r2SCAN on r2SCAN+rVV10 geometries run on α-quartz SiO2(0001) surface at a geminal hydroxyl coverage of 9.7 nm⁻², surface O atom (bonded to H, and to O of the adsorbate; accepting an H bond from O, donating an H bond to O; 0.1 Å above the adsorbate-free surface's top heavy atom) beside reacted atomic O (turned into HO2 (with OH from the slab, on Si)), areal coverage of 0.70 per square nanometer (remark: other products may be lower; less sure, as electrons probably drifted into a level that the hole pulls down) finished: net Bader charge of the core-ionized oxygen atom, core-hole charge included = -0.44 e